1. ZnGa2SiN4 (I-4), temperature: 600, bands: hse06, doping: 21: r²SCAN's bands fitted to HSE06's (with spin-orbit coupling) band gap of the bands used, in HSE06 with spin-orbit coupling, negative for an overlap 3.72 eV
2. Na3P (P2_13), temperature: 600, bands: hse06, doping: 21: r²SCAN's bands fitted to HSE06's (with spin-orbit coupling) band gap of the bands used, in HSE06 with spin-orbit coupling, negative for an overlap 1.27 eV
3. CdAs2 (Aea2), temperature: 300, bands: hse06, doping: 20: r²SCAN's bands fitted to HSE06's (with spin-orbit coupling) band gap of the bands used, in HSE06 with spin-orbit coupling, negative for an overlap 1.52 eV
4. Hf4Te3Se5 (R3m): r²SCAN's bands fitted to HSE06's (with spin-orbit coupling) band gap of the bands used, in HSE06 with spin-orbit coupling, negative for an overlap 0.04 eV
5. Cs4Au3Cl (I4/mmm): r²SCAN's bands fitted to HSE06's (with spin-orbit coupling) band gap of the bands used, in HSE06 with spin-orbit coupling, negative for an overlap 2.69 eV
6. ZnSb2 (P21/c), temperature: 600, bands: hse06, doping: 19: r²SCAN's bands fitted to HSE06's (with spin-orbit coupling) band gap of the bands used, in HSE06 with spin-orbit coupling, negative for an overlap 0.80 eV
7. vacancy-ordered double perovskite Cs2TeBr6 (Fm-3m), temperature: 600, bands: hse06, doping: 21: r²SCAN's bands fitted to HSE06's (with spin-orbit coupling) band gap of the bands used, in HSE06 with spin-orbit coupling, negative for an overlap 2.41 eV
8. Ag2ZnGeTe4 (I-4), temperature: 300, bands: hse06, doping: 19: r²SCAN's bands fitted to HSE06's (with spin-orbit coupling) band gap of the bands used, in HSE06 with spin-orbit coupling, negative for an overlap 0.86 eV